Calculations on Rh3Tl2S2 (R-3m) with r²SCAN yield a ΔH$_{f}$ of -0.4 eV/atom.